Task: estimate the transition-state theory on ωB97M-V//r²SCAN+rVV10 result for pentakis(dimethylamido)tantalum adsorbed on methyl-functionalized amorphous SiO2 (model of SiOCH) with 2.8 Si-CH3/nm² and 1.4 OH/nm² (lateral cell area 1.45 nm², under 10 Pa of gas) (remark: not checked against measurements; one patch of a glass that a learned potential made; the slab may have a lower form).
Answer: log10 θ_mol,eq (fractional, non-reactive) at 250 °C -7.1